| compound | space group | functional | formation energy [eV/atom] |
|---|---|---|---|
| ThCl₂F₂ | #141 | DFT-r2SCAN | -3.5 |